DFT results

r²SCAN+U+rVV10 predicts that monoclinic CsPbFe2Br8 (space group Cm, No. 8) has an electric field gradient Vzz at Cs of -6.55 ×10²¹ V/m², an EFG asymmetry parameter η at the Cs site of 0.73, a modulus of the cesium nuclear quadrupole coupling e²Qq/h of 0.543 MHz, a frequency of the uppermost Cs NQR line of 0.110 MHz, an electric field gradient Vzz at Pb of -6.14 ×10²¹ V/m² and an EFG asymmetry parameter η at the Pb site of 0.56.
r²SCAN predicts that monoclinic LaMg3Cu (space group P21/m, No. 11) has a calculated VBM–CBM gap of 0.00 eV.
r²SCAN predicts that monoclinic Sr2Pd(OH)8 (space group P21/c, No. 14) has an atomic volume of 9.4 Å^3/atom.
r²SCAN gives orthorhombic Hf2Ni2Ga (space group Cmmm, No. 65) an electric field gradient Vzz at Hf of -7.77 ×10²¹ V/m², an EFG asymmetry parameter η at the Hf site of 0.33, a modulus of the hafnium nuclear quadrupole coupling e²Qq/h of 633 MHz, a frequency of the uppermost Hf NQR line of 134 MHz, an electric field gradient Vzz at Ni of 7.08 ×10²¹ V/m² and an EFG asymmetry parameter η at the Ni site of 0.10.